Calculated properties

Formula & Case & Functional & Remark & Site-averaged electrostatic potential difference φ_2 − φ_1 (layers indexed bottom to top) [mV] & Site-averaged electrostatic potential difference φ_3 − φ_2 (layers indexed bottom to top) [mV] & Site-averaged electrostatic potential difference φ_4 − φ_3 (layers indexed bottom to top) [mV] & Site-averaged electrostatic potential difference φ_5 − φ_4 (layers indexed bottom to top) [mV] \\
\hline
5L MoS2 (AbA BaB AcA CbC BcB) & registry given bottom first, anions in caps & rev-vdW-DF2 with spin-orbit coupling & not checked against measurements & 9.0 & -61.6 & -63.5 & -10.3 \\
5L WS2 (AbA BaB AcA CbC BcB) & registry given bottom first, anions in caps & rev-vdW-DF2 & not checked against measurements & 8.4 & -60.6 & -61.3 & -8.9 \\
5-layer stack of WSe2 in AbA CaC BcB CaC AcA stacking & registry given bottom first, anions in caps & rev-vdW-DF2 & not checked against measurements & 62.0 & 52.1 & -51.3 & -10.8 \\
5-layer stack of BN in Ab Bc Ca Ac Ca stacking & registry given bottom first, anions in caps & rev-vdW-DF2 with spin-orbit coupling & not checked against measurements & 163.0 & 141.1 & 3.0 & -28.4 \\